Simulation summary

According to GGA-PBE, tetragonal Pd$_8$In intermetallic (I4/mmm) has a volume per atom of 16 Å^3/atom.

At the r²SCAN level, hexagonal HfNbB$_4$ (hafnium niobium boride) (P6/mmm) shows an E$_{form}$ of -0.9 eV/atom.

At the PBEsol+DMFT at 600 K, paramagnetic level, monoclinic MnAs$_2$O$_4$ (P2$_1$) (double counting: following, kelvin: 600) shows a computed energy gap of the paramagnetic state from dynamical mean-field theory of 4.3 eV, a largest long-lived local moment along one axis in paramagnetic DMFT of 4.8 μB and a largest unscreened (instantaneous) local moment along one axis within DMFT of 4.86 μB.

According to GGA-PBE, cubic TiFe$_5$ intermetallic (F$\bar{4}$3m) has a volume per atom of 12 Å^3/atom.

At the r²SCAN level, Ta4Mn2Zn13 (P4mm) shows a volume per atom of 15 Å^3/atom.

In the lab, LiClO3 (phase not stated) shows a formation enthalpy of -0.7649 eV/atom (298 K). At the r²SCAN level, triclinic LiClO$_3$ (P1) shows an E$_{form}$ of -0.7 eV/atom.

At the r²SCAN level, ScNbB4 (P6/mmm) shows a shear modulus of elasticity of 243 GPa and a modulus of elasticity in tension of 547 GPa.

At the HSE level, rhombohedral MgAl$_2$O$_4$ (magnesium aluminum oxide) (R3m) shows a net magnetic moment μ of 0.0 μ_B/atom.

According to r²SCAN, B2 LaMg (Pm$\bar{3}$m) has a compression modulus of 35 GPa.

According to r²SCAN, tetragonal BaAgCuS$_2$ (barium silver copper sulfide) (I$\bar{4}$m2) has a net magnetic moment μ of 0.0 μ_B/atom.

At the r²SCAN level, tetragonal MgNi$_2$O$_3$ (magnesium nickel oxide) (I4/mmm) shows a computed E$_g$^dir of 2.73 eV.

According to r²SCAN, orthorhombic Y$_2$Ni$_3$ intermetallic (Cmce) has a volume per atom of 17 Å^3/atom.

According to r²SCANh, tetragonal K$_2$ZnTiO$_4$ (potassium zinc titanium oxide) (I$\bar{4}$) has a volume per atom of 16 Å^3/atom.

At the r²SCAN level, BaYCo2O5 (Pmma) shows a computed E$_g$^dir of 0.24 eV.

At the r²SCAN+D4 level, triclinic SiI$_2$ClF$_5$ (P1) shows a volume per atom of 23 Å^3/atom.

According to r²SCAN+U, tetragonal Cs$_2$MnF$_5$ (cesium manganese fluoride) (I4mm) has a mass density of 3.86 g cm⁻³ and a formation energy ΔE$_{cp}$ relative to the most competing phases of 73 meV per atom.

At the HSE06 under pressure (with r²SCAN+rVV10's cells and pressures) level, orthorhombic BaLuCuTe$_3$ (barium lutetium copper telluride) (Cmcm) shows a HSE06 band gap volume deformation potential of 2.83 eV and a change in the lowest direct HSE06 energy gap per unit volumetric strain of 1.38 eV.

At the spin-polarised G0W0@r²SCAN (with PBEsol+U's spin-orbit coupling added) level, rhombohedral MgMn(CO$_3$)$_2$ (R$\bar{3}$) (start: r²SCAN) shows a r2SCAN+G0W0 band gap with SOC of 7.02 eV, an exchange splitting of the conduction band edge from G0W0 on top of r2SCAN including spin-orbit coupling of 0.00 eV and an energy of the lowest unoccupied d level above the conduction band minimum (G0W0 on r2SCAN, with SOC) of 0.00 eV.

According to r²SCAN, tetragonal Na$_4$Gd$_2$O$_5$ (sodium gadolinium oxide) (I4/mmm) has a net magnetic moment μ of 0.0 μ_B/atom.

At the GGA-PBE level, monoclinic Rb$_2$UO$_2$Cl$_4$ (C2/m) shows a net magnetic moment μ of 0.0 μ_B/atom.

According to r²SCAN with independent particles and r²SCAN's gap, where absorption reaches 1 per μm, Cr1 La1 O4 (I4_1/amd) (gap: own, wavelength: 589, thickness: 500) has a photon energy at which the absorption coefficient reaches 1 μm⁻¹ of 1.88 eV.

At the r²SCAN+U level, CuMn2F6 (C2/m) shows a shear modulus of elasticity of 30 GPa and a modulus of elasticity in tension of 80 GPa.

At the r²SCAN+D4 level, monoclinic Li$_3$AlSiO$_5$ (P2$_1$) shows an E$_{form}$ of -2.9 eV/atom.

At the r²SCAN level, hexagonal VWN$_2$ (vanadium tungsten nitride) (P6$_3$/mmc) shows a compression modulus of 293 GPa.

At the HSE level, tetragonal CsLi$_3$F$_4$ (cesium lithium fluoride) (P4/nmm) shows a computed E$_g$^dir of 8.17 eV.

At the r²SCAN+U level, triclinic NiVO$_3$ (nickel vanadium oxide) (P$\bar{1}$) shows a mass density of 5.32 g cm⁻³ and a formation energy ΔE$_{cp}$ relative to the most competing phases of 43 meV per atom.

At the r²SCAN level, tetragonal Cs$_4$VSiP$_4$ (P4$_2$/m) (remark: the magnetic order is undecided) shows a highest magnetic moment on any atom of 1.15 μB, a spontaneous magnetization of 0.03 T and a ferromagnetic stabilization energy relative to the lowest competing magnetic order of 0.0 meV per magnetic atom.

At the r²SCAN level, tetragonal ScMgAg intermetallic (P4/mmm) shows a volume per atom of 21 Å^3/atom.

According to r²SCAN, Tc4CH (Cmcm) has a net magnetic moment μ of 0.0 μ_B/atom.

According to HSE, cubic VRhSn intermetallic (F$\bar{4}$3m) has a computed VBM–CBM gap of 1.3 eV.

At the r²SCAN+U level, La2CrO2Br4 (P-1) shows a net magnetic moment μ of 0.0 μ_B/atom.

According to HSE, CuRh2O4 (I41/amd) has a computed E$_g$^dir of 1.57 eV and a mass density of 7.36 g cm⁻³.